Calculated properties

* Zr3Ta6B2C in C2/m: AM05 (remark: doubtful: it includes the strain energy of another functional's geometry) ZrTa2C–ZrTa2B mixing energy (Cmmm endmembers as reference) -5.096 meV per atom